Calculated properties

AgGaTeS [Cc]
functional: r²SCAN+rVV10
lowest energy change on exchanging the positions of two dissimilar atoms: 1.36 eV

Ag₂CdIn₂S₅ [I4̄2d], elements: metals
functional: r²SCAN
lowest energy change on exchanging the positions of two dissimilar atoms: 0.30 eV

half-Heusler TiPtSn, elements: metals
functional: r²SCAN
lowest energy change on exchanging the positions of two dissimilar atoms: 2.86 eV

CdAs [Pbca]
functional: r²SCAN
lowest energy change on exchanging the positions of two dissimilar atoms: 2.25 eV

InGaAsP [R3m]
functional: r²SCAN
lowest energy change on exchanging the positions of two dissimilar atoms: -0.45 eV

InAsTe₃ [C2/m], elements: metals
functional: r²SCAN
lowest energy change on exchanging the positions of two dissimilar atoms: 0.43 eV

Ba2ZnTeO6 [C2/m], elements: metals
functional: r²SCAN
remark: another defect is cheaper
lowest energy change on exchanging the positions of two dissimilar atoms: 3.05 eV

chalcopyrite magnesium germanium phosphide
functional: r²SCAN
lowest energy change on exchanging the positions of two dissimilar atoms: 1.52 eV

purple gold (AuAl₂)
functional: r²SCAN
lowest energy change on exchanging the positions of two dissimilar atoms: 2.13 eV

Na₃AsSe₃ [P2₁3], elements: metals
functional: r²SCAN+rVV10
lowest energy change on exchanging the positions of two dissimilar atoms: 0.55 eV

Al₂BiP [I4̄2d]
functional: r²SCAN+rVV10
lowest energy change on exchanging the positions of two dissimilar atoms: 2.66 eV

Co7Ga3 [C2/m]
functional: r²SCAN
lowest energy change on exchanging the positions of two dissimilar atoms: 0.08 eV